DFT-PBEsol gives In substituting for Si (site 5 of 5) in W3GeSi5 [Cm] (1 in 15) a ΔE_sub of 2.32 eV.

DFT-PBE gives rhombohedral K4SeTe [R-3m] (remark: doubtful: it includes the strain energy of another functional's geometry) a ΔE_f of -1.05 eV atom⁻¹.